First-principles data

We ran harmonic transition-state theory on optB88-vdW//rev-vdW-DF2 on the surface reaction SiH3Cl* → SiH2Cl* + H* on silicon-terminated CoSi2(111) precovered with 6.3 CH2CHCH2/nm² (slab area 1.12 × 10⁻¹⁴ cm² per cell) (remark: the same calculation in rev-vdW-DF2 missed its lab check on clean surfaces' barriers; the barrier may be too high, as the path starts above the reactants' lowest state; the surface itself rearranges; the layer rearranges into a higher form than its reference, and a lower one may exist; the search may have missed a lower arrangement of the layer; a lower path may have been missed; DFT didn't follow the whole path) and found that its decadic logarithm of the reactive sticking coefficient at 300 °C in the absence of blocking by the layer is -18.8.

We ran HSE06 on r2SCAN geometries on an H atom (neighbours In at 1.83 Å (which has 5 O), In at 2.08 Å (5 O); nearest O at 2.53 and 2.79 Å) at an O vacancy holding two H (charge 0; as two H on metals; the missing O was bonded to 2 Ga and 1 Zn; nearest metals Ga at 1.6 Å, Ga at 2.1 Å, Zn at 2.1 Å, Ga at 3.2 Å and In at 3.5 Å) in amorphous In-Ga-Zn-O (In:Ga:Zn = 10:1:1) (remark: such values missed their lab check, which had only other elements; a learned potential made the glass; includes a lasting rearrangement of the glass) and found that its ²H quadrupolar coupling constant (C_Q) is 0.064 MHz and its EFG asymmetry parameter η is 0.10.

We ran HSE06 ΔSCF on a Zn atom (bonded to 3 O at 1.97 to 2.15 Å and 1 Ga at 2.48 Å; 1.6 Å from the defect's centre; 1.3 Å into the amorphous In3GaZn2O8 from the interface) at an O vacancy (charge 0; 0.5 Å into the amorphous In3GaZn2O8 from the interface) in a stack of amorphous HfO2 on an amorphous In3GaZn2O8 substrate (remark: atoms' shifts narrowly missed their lab check; one small model of the interface) and found that its Zn 2p core-level shift with respect to the mean binding energy in the interior of a-In3GaZn2O8 without the defect is -0.01 eV.

When randomly placed S atoms on Mo sites in Mo (molybdenum) in Im-3m, cubic (defect-to-lattice-site ratio 6.0:100) is calculated with PBEsol, the DOS at EF is 0.65 states/(eV atom).

When the gas-phase protolysis Ir(acac)(cod) + (CH3)2NNH2 → Ir(CH3N(CH3)NH)(cod) + Hacac (Hacac: acetylacetone (enol), acac: acetylacetonate, cod: 1,5-cyclooctadiene) is calculated with ωB97M-V//ωB97X-D3(BJ) (remark: this method missed its lab check on activation energies; the saddle lies below the separated products), the enthalpy of activation at 298 K (singlet pathway, from separated reactants) is 67.8 kJ/mol.

When a C atom (in C2H6Al; bonded to 3 H and Al; one of 2 alike) of the adsorbed product of the step O-H* + AlMe3 → O-AlMe2* + CH4 on hydroxylated wurtzite ZnO(10-10), with 3.0 terminal OH, 3.0 bridging OH and 3.0 H2O per nm² (coverage 0.75 per nm²) is calculated with HSE06 ΔSCF on r2SCAN+rVV10 geometries (remark: its lab check passed, but had no case like this; the product may have lower forms), the EB(C 1s) (adsorbate-free surface E_vac = 0, calibrated to one experimental line) is 287.94 eV.

When a Ga atom (bonded to 4 O; 3.75 Å from the defect) at an O vacancy (charge +2; the missing O was bonded to 2 Ga and 1 Zn; nearest metals Zn at 2.2 Å, Ga at 2.7 Å, Ga at 3.3 Å, Ga at 3.5 Å and Zn at 3.5 Å) in amorphous Ga-Zn-O with Ga:Zn = 2:1 is calculated with LAK on r2SCAN geometries (remark: such values missed their lab check; a learned potential made the glass), the ⁷¹Ga NMR quadrupolar coupling parameter C_Q is -13.6 MHz.

When the reaction SiH4(g) + Cl* → SiH3* + HCl(g) (exchange with a surface group; the two bonds swap partners) at a surface Si atom on Cl-terminated Si(111) (simulation box cross-sectional area: 1.15 nm2) is calculated with HSE06-D3(BJ)//r2SCAN+rVV10 (remark: not checked against measurements; a lower path may exist), the Ea (from the adsorbed state) is 4.05 eV, the energy of the activated complex with the isolated reactants taken as zero is 3.87 eV, the back-reaction barrier from the surface-bound products is 3.57 eV and the overall barrier Eb (biggest climb from any state to a downstream state, up to and including desorption) is 4.05 eV.